At the PET-OMAD-S (machine-learned potential) level, In3AlAs2Sb2 (P3m1) (-1% uniaxial strain along [0001]) shows a volume per atom of 29.7 Å³ per atom.